First-principles data

We ran HSE06 on a Mn_{Hf} center in monoclinic HfO2 in P2_1/c, #14 (charge -2, spin 5/2, about C1 symmetry, nucleus: Mn with 7 O at 2.09 to 2.44 Å, part of the defect and with the most spin) (remark: not checked against measurements) and found that its ⁵⁵Mn NQCC (eQV_zz/h) is 17.0 MHz and its asymmetry of the EFG tensor is 0.26. We ran r2SCAN on HSE06 geometries on a Mn_{Si} center in 4H-SiC (4H polytype, charge 0, spin 3/2, on the hexagonal site of Si, about C3v symmetry, nucleus: Mn with 4 C at 1.96 to 2.00 Å, part of the defect and with the most spin) (remark: not checked against measurements; may be spin-contaminated) and found that its ⁵⁵Mn NQCC (eQV_zz/h) is -87.7 MHz. We ran HSE06 on a Mn_{Si} center in Si (charge 0, spin 3/2, about C3v symmetry, nucleus: Mn with 4 Si at 2.42 to 2.48 Å, part of the defect and with the most spin) (remark: not checked against measurements; may be spin-contaminated; rough, as it's sensitive to the k-mesh) and found that its ⁵⁵Mn NQCC (eQV_zz/h) is -72.4 MHz and its asymmetry of the EFG tensor is 0.00.